First-principles data

Crystal	Space group	System	Functional	Remark	Result	observed
anhydrite (calcium sulfate)	Cmcm, No. 63	-2.4% (001) biaxial strain, out-of-plane dimension fixed	PET-OMat-S (machine-learned potential)	-	energy relative to the unstrained cell 7.924 meV/atom; mean in-plane stress, positive in tension -4.337 GPa	-
spinel NiFeAlO4	Imma, No. 74	-	PBE+U	-	net magnetic moment 0.43 μB/atom	NiFeAlO4 (Fd-3m): saturation moment per atom = 0.06 μB (quenched from 1350 C, extrapolated to 0 K)
WMoS4	-	2D sheet, ε_biax = -2% in plane	PET-OMat-S (machine-learned potential)	-	lowest optical phonon at the zone centre (negative if imaginary) 148.9 cm⁻¹	-
trigonal InTlBi2	P3m1, No. 156	-	WC	doubtful	density of states within about 0.2 eV of the Fermi level 0.105 states/eV per atom	-